| Crystal | Space group | Method | Remark | Result | experiment |
|---|---|---|---|---|---|
| chalcopyrite LiInSe2 | I-42d | r2SCAN | - | calculated density 4.41 g/cc; signed distance to the hull of all other phases (positive above) -72 meV per atom; cohesive energy 3.31 eV atom⁻¹ | LiInSe2 (orthorhombic, Pna21): density = 4.47 g/cm³ |
| Pb15Ti16ReO48 | Cm | r2SCAN | the magnetic order is undecided | net spin moment 0.00 μ_B/atom | - |